Simulation summary

At the r2SCAN level, Al<sub>5</sub>Ti<sub>6</sub>V (No. 10) shows a magnetic moment per atom of 0.00 μB per atom. At the r2SCAN level, Ag<sub>3</sub>Ga<sub>2</sub>Zn<sub>4</sub> (No. 156) shows a first-neighbor distance r(Zn–Ga) of 2.48 Å, a smallest zinc–zinc separation d<sub>min</sub> of 2.65 Å, a first-neighbor distance r(Ag–Zn) of 2.73 Å and a first-neighbor distance r(Ag–Ga) of 2.81 Å.